Simulation summary

## Al on Ga's site with added H near the interface of amorphous SiO2 on amorphous InGaZnO4 (model 2), 6.4 Å into the amorphous InGaZnO4 from interface 1
HISS results
remark: one site in one model; shallow levels aren't counted
most stable charge state over the full EF range of the a-InGaZnO4 bandgap: 1 e

## near-interfacial H_i defect in an a-Al2O3/a-InGaZnO4 stack, amorphous Al2O3 layer, 5.2 Å away from interface 2, bonded to 1 oxygen when the charge is +1 and to 3 aluminum when it is -1
HISS results
remark: one site in one model; shallow levels aren't counted
most stable charge state over the full EF range of the a-InGaZnO4 bandgap: 1 e

## O-vacancy defect near the interface of an amorphous HfO2 film on amorphous InGaZnO4, within non-crystalline HfO2, 0.0 Å from interface no. 1
HSE06 hybrid DFT results
remark: one site in one model; shallow levels aren't counted; includes a wider rearrangement of the stack; a lower structure may be missing
most stable charge state over the full EF range of the a-InGaZnO4 bandgap: 2 e